First-principles data

Task: estimate the r²SCAN result for skutterudite SrOs4Sb12.
Answer: reflectance (450 nm) 50 %, reflectance (550 nm) 49 %, reflectance (633 nm) 47 % and reflectance (650 nm) 45 %

Q: What does r²SCAN give for LaPd4Ga6 in P-6m2?
A: The reflectance (450 nm) is 51 %, the reflectance (550 nm) is 63 %, the reflectance (633 nm) is 68 % and the reflectance (650 nm) is 69 %.

Q: What does r²SCAN give for Sc3Ni7B2 in R-3m?
A: The reflectance (450 nm) is 50 %, the reflectance (550 nm) is 60 %, the reflectance (633 nm) is 60 % and the reflectance (650 nm) is 59 %.

Task: estimate the r²SCAN result for TiNb2AlB8 in P6/mmm.
Answer: reflectance (450 nm) 49 %, reflectance (550 nm) 51 %, reflectance (633 nm) 58 % and reflectance (650 nm) 58 %

Q: What does r²SCAN give for HfZrCu2Ge4 in P4mm?
A: The reflectance (450 nm) is 48 %, the reflectance (550 nm) is 56 %, the reflectance (633 nm) is 53 % and the reflectance (650 nm) is 53 %.

Q: What does r²SCAN give for Nb6MoSn in Pm-3?
A: The reflectance (450 nm) is 59 %, the reflectance (550 nm) is 62 %, the reflectance (633 nm) is 64 % and the reflectance (650 nm) is 65 %.

Q: What does r²SCAN give for SrCaAu in Pnma?
A: The reflectance (450 nm) is 65 %, the reflectance (550 nm) is 69 %, the reflectance (633 nm) is 69 % and the reflectance (650 nm) is 69 %.

Task: estimate the r²SCAN result for Mg6PdCu in I4/mmm.
Answer: reflectance (450 nm) 81 %, reflectance (550 nm) 78 %, reflectance (633 nm) 78 % and reflectance (650 nm) 78 %

Task: estimate the r²SCAN result for Tb2Au2Sn in P4/mbm.
Answer: reflectance (450 nm) 54 %, reflectance (550 nm) 61 %, reflectance (633 nm) 60 % and reflectance (650 nm) 60 %

Task: estimate the r²SCAN result for Mg5TiIr6 in Immm.
Answer: reflectance (450 nm) 51 %, reflectance (550 nm) 52 %, reflectance (633 nm) 49 % and reflectance (650 nm) 48 %

Q: What does r2SCAN+rVV10 give for BaSrCu2 in P63mc?
A: The reflectance (450 nm) is 42 %, the reflectance (550 nm) is 57 %, the reflectance (633 nm) is 72 % and the reflectance (650 nm) is 71 %.

Q: What does r²SCAN give for Ca2AgGa7 in P4mm?
A: The reflectance (450 nm) is 62 %, the reflectance (550 nm) is 59 %, the reflectance (633 nm) is 62 % and the reflectance (650 nm) is 63 %.